First-principles data

a learned potential, on slabs that it relaxed and DFT didn't predicts that KBiO2 (C2/c) has a mean surface energy γ of the equilibrium morphology (slabs relaxed by ML force field, not by DFT) of 0.40 J m-2, an area fraction of the dominant facet family in the Wulff shape (MLIP-relaxed slabs, no DFT relaxation) of 29 %, a flatness of the Wulff construction from slabs optimized with a machine-learned interatomic potential and not with DFT of 1.33, a Wulff shape elongation (MLIP-relaxed slabs, no DFT relaxation) of 1.27 and a sphericity of the equilibrium crystal shape from slabs relaxed with a machine-learning potential rather than DFT of 0.89.

BEEF-vdW against the same mixture predicts that tetragonal WSi2 (I4/mmm) (compare: mixture) has a ΔE vs. competing-phase mixture (BEEF-vdW) of -99 meV per atom.

PET-MAD, on structures that it relaxed and DFT didn't predicts that Au11C30PdZr33 (0001) (P-3, No. 147) (remark: on the PdAu3 side of (0001), next to Au and Pd) has a co-adsorption energy of neighbouring H2O fragments from a machine-learning interatomic potential at its own optimised geometries of 0.99 eV.

r2SCAN+rVV10 predicts that ordered Zr1.5Ti0.5In2Si3Te (Pm, No. 6) has a density of 5.93 g cm⁻³, an energy relative to the most stable decomposition products of 44 meV per atom, an atomisation energy per atom of 4.76 eV/atom and a N(EF) of 0.30 per eV per atom.